Formula; Case; Theory; Remark; 200 °C forward rate constant, log10(k/s⁻¹); 300 °C forward rate constant, log10(k/s⁻¹); 400 °C forward rate constant, log10(k/s⁻¹); log10 of the reverse rate coefficient in s⁻¹ per surface site at 300 °C, for unit coverages of the reacting species
reaction RuO(dmpd)* → RuO* + dmpd* on Ru(10-15); dmpd: 2,4-dimethylpentadienyl; harmonic transition-state theory on r²SCAN+rVV10//rev-vdW-DF2; the same calculation in rev-vdW-DF2 missed its lab check on barriers; 10.3; 10.8; 11.1; 2.9